Compound, System, Functional, Remark, "Core-level O 1s binding energy (from the vacuum level of the adsorbate-free surface, calibrated to one measured line) [eV]", Core-level O 1s binding-energy shift (relative to the substrate's own line) [eV]
bare monoclinic HfO2(001), "surface O atom (bonded to 2 Hf, and to Ta of the adsorbate; 0.2 Å above the adsorbate-free surface's top heavy atom; one of 2 alike) beside reacted TaCl5 (split into Cl4Ta (on Hf and O) and Cl (on Hf)), coverage 0.95 per nm²", PBEsol ΔSCF on r²SCAN+rVV10 geometries, "its lab check passed, but had no case like this; the surface is metastable, as it has a lower form; other products may be lower", 536.12, -0.06